Simulation summary

At the RPBE level, a single Pb adatom on Fe(100) shows a nearest-neighbor Fe distance at the saddle point of the minimum-barrier hop of 2.72 Å, a Δz from the clean surface's topmost atom, at the saddle point of the hop with the lowest activation energy of 2.42 Å, a Bader partial charge at the lowest-barrier hop's transition state of 0.03 e and a size of the adatom's Hirshfeld spin moment at the activated state of the easiest hop of 0.54 μB.